Computed values

| Crystal | Space group | Functional | Result |
|---|---|---|---|
| InAlWO6 (indium aluminum tungsten oxide) | P-31c, no. 163 | HSE06 | calculated E<sub>g</sub> 4.05 eV |
| Rh<sub>2</sub>LaB<sub>2</sub> | Fddd, No. 70 | r2SCAN | formation enthalpy -0.76 eV atom⁻¹ |